Calculated properties

the bond scission of adsorbed MoF5 that gives MoF4* and F* on molybdenum (110) was studied in rev-vdW-DF2 (remark: this method puts whole depositions too far uphill), where its ΔE_r (each adsorbed species calculated separately) equals -0.63 eV. Within rev-vdW-DF2//r2SCAN+rVV10, the reaction [C5H15N2Si]* + Ru(tmm)(CO)3 → [C5H15N2Si]Ru(tmm)(CO)2* + CO (Ru(tmm)(CO)3 = tricarbonyl(trimethylenemethane)ruthenium) at a full inhibitor layer of tris(dimethylamino)(methyl)silane (bound by SiMe(NMe2)3 + H* → SiC5H15N2* + C2H7N; 0.7 per nm²) on model SiOCH: methylated a-SiO2, 2.8 Si-CH3 nm⁻², 1.4 OH nm⁻² (surface cell area 1.45 nm²) (remark: not checked against measurements; one patch of a glass that a learned potential made; the slab may have a lower form) is found to have a reaction energy with the products still adsorbed, referenced to the separated reactants of 0.66 eV and an overall energy change of reaction from isolated reactants to isolated products of 0.86 eV. Within r2SCAN+rVV10//rev-vdW-DF2, the reaction (Cp)* → cyclo[CCHCHCHCH]* + H* on Al-terminated γ-TiAl(110) (remark: not checked against measurements; the slab's lower magnetic state isn't used) is found to have a ΔE_r (each adsorbed species calculated separately) of -0.07 eV. Within r2SCAN+rVV10//rev-vdW-DF2, the reaction BN(C(CH3)(NCH(CH3)2))(CH(CH3)2)* → iPr-amd* + B* on Cu(111) (iPr-amd: N,N'-diisopropylacetamidinate) (remark: not checked against measurements) is found to have a ΔE_r (each adsorbed species calculated separately) of 1.85 eV. Within optB88-vdW//rev-vdW-DF2, the reaction Mo(NH)(OH)Cl2* → Mo(NH)(OH)Cl* + Cl* on Mo/N-terminated β-Mo2N(001) (remark: this method puts whole depositions too far uphill; the program warned about an electronic state) is found to have a ΔE_r (each adsorbed species calculated separately) of 0.21 eV. the reaction AlH(CH3)Br* → Al(CH3)Br* + H* on Al/Sc-terminated Al3Sc(111) was studied in rev-vdW-DF2 (remark: this method puts whole depositions too far uphill), where its ΔE_r (each adsorbed species calculated separately) equals -0.37 eV. the reaction CH3CCH* → CH3CC* + H* on Al/Ni-terminated NiAl(110) precovered with 12.8 Al per nm² (0.94 nm² cell) was studied in rev-vdW-DF2 (remark: not checked against measurements), where its ΔE_r (each adsorbed species calculated separately) equals 0.73 eV. surface decomposition of SiH2I2* to SiH2I* + I* on the Si termination of TiSi2(111) in the C54 phase was studied in RPBE//rev-vdW-DF2 (remark: not checked against measurements; a pose with a barely broken bond is lower), where its ΔE_r (each adsorbed species calculated separately) equals -0.84 eV. Within RPBE//rev-vdW-DF2, CHCC(ads) → CH(ads) + C2(ads) on Ru(0001) (remark: not checked against measurements) is found to have a ΔE_r (each adsorbed species calculated separately) of -0.18 eV. the reaction SiOC(CH3)(CHC(CH3)(O))* → acac* + Si* on Ru/Si-terminated CsCl-type RuSi(110) (acac: acetylacetonate) was studied in optB88-vdW//rev-vdW-DF2 (remark: not checked against measurements), where its ΔE_r (each adsorbed species calculated separately) equals 0.43 eV. Within rev-vdW-DF2 on r2SCAN+rVV10 geometries, the reaction Si-O + HCl → Si-Cl + H-O of one molecule with one Si-O bond in low-k organosilicate glass (SiCOH) with a 1:3 CH3:Si ratio (Si30C10O55H30 supercell) (avg. over 3 typical bond sites) (remark: the same calculation in r2SCAN+rVV10 missed its lab check on reaction energies; the glass is a bond-switching model) is found to have an energy of the product minus that of the free molecule plus the empty glass of 0.94 eV. TaNI2* dissociation to TaNI* + I* over ε-TaN(10-11) with N termination was studied in rev-vdW-DF2 (remark: this method puts whole depositions too far uphill), where its ΔE_r (each adsorbed species calculated separately) equals -0.14 eV. Within RPBE//rev-vdW-DF2, the bond scission of adsorbed WHCl4 that gives WCl4* and H* on tungsten (110) (remark: this method puts whole depositions too far uphill) is found to have a ΔE_r (each adsorbed species calculated separately) of -0.08 eV. Within r2SCAN+rVV10, the reaction O-H* + HfCp(NMe2)3 → O-Hf(C5H5)(NMe2)2* + HNMe2 (HfCp(NMe2)3 = (cyclopentadienyl)tris(dimethylamido)hafnium) on amorphous HfO2 surface with an OH density of 6.7 nm⁻² (surface cell area 1.19 nm²) (remark: not checked against measurements; one patch of a glass that a learned potential made) is found to have a reaction energy with the products still adsorbed, referenced to the separated reactants of -2.47 eV, an overall energy change of reaction from isolated reactants to isolated products of -1.68 eV, an energy of the separated products relative to the separated reactants, with surface annealing of -1.89 eV and a gaseous product desorption energy of 0.79 eV. the bond scission of adsorbed CH3CH2C(O)CHCCHC that gives CH3CH2C(O)CHCCC* and H* on iridium (211) was studied in rev-vdW-DF2 (remark: not checked against measurements), where its ΔE_r (each adsorbed species calculated separately) equals 0.17 eV. the reaction Mo(PF3)4* → Mo(PF3)3* + PF3* on Si-terminated tetragonal MoSi2(112) was studied in rev-vdW-DF2 (remark: this method puts whole depositions too far uphill; the surface itself rearranges), where its ΔE_r (each adsorbed species calculated separately) equals -0.57 eV.